Within r2SCAN with half a core hole, an O atom (neighbours Zn at 1.91 Å (which has 4 O), Ga at 1.92 Å (5 O), In at 2.13 Å (6 O)) in amorphous InGaZnO4 cooled from the melt at 3 K/ps (melt-quench model no. 2, without defects, 1 eV smearing, energy calibration from the experimental ZnO peak position) (remark: not checked against measurements; a learned potential made the glass) is found to have an O K-edge σ_abs at peak 1 of 3 of 1.12 Mb, an O K-edge XAS peak cross-section (peak 2 of 3) of 0.95 Mb and a photoabsorption cross-section σ at the 3rd of 3 O K-edge peaks of 0.78 Mb.